We ran r2SCAN+rVV10 on a shorted capacitor of polar (Pca21) Hf0.5Zr0.5O2 (001) between Mo(110) electrodes (8 cation planes thick, ordered alloy, bcc Mo strained to fit the film, abrupt single-domain model, polarization counted from cubic fluorite, polarized from bottom to top, with one added O atom between cation planes 7 and 8 from the bottom, one per 79 Å², neutral cell, planes counted from the interface that the polarization points away from) (remark: not checked against measurements; the defect may be spread over several sites) and found that its shift of the local bands in cation layer 1 caused by the defect, measured from the Fermi energy is 0.05 eV, its shift of the local bands in cation layer 2 caused by the defect, measured from the Fermi energy is 0.12 eV, its shift of the local bands in cation layer 3 caused by the defect, measured from the Fermi energy is 0.18 eV, its shift of the local bands in cation layer 4 caused by the defect, measured from the Fermi energy is 0.24 eV, its shift of the local bands in cation layer 5 caused by the defect, measured from the Fermi energy is 0.29 eV and its shift of the local bands in cation layer 6 caused by the defect, measured from the Fermi energy is 0.30 eV.